Simulation summary

DFT-PBEsol gives HfNbNi2 [P4/mmm, No. 123] (external pressure of 9 GPa) an atomic volume of 14.1 Å3/atom. PBE+D3(BJ) predicts that CdI2-type TiTe2 (cell parameters taken from ZrTe2) has a basal-plane resistivity scaling figure of merit (ρ_0λ) of 24.28 10⁻¹⁶ Ω m² and a ρλ product along [001] of 49.29 10⁻¹⁶ Ω m². Experimentally, CuNbO3 (C2/m) has a band gap of 2.0 eV (approximate value). HSE03 predicts that CuNbO3 [R-3, No. 148] has a computed band-gap energy of 2.21 eV. optB88-vdW predicts that HfZr3N4 [P4/mmm, No. 123] has a density of states within about 0.2 eV of the Fermi energy of 0.313 states/eV per atom.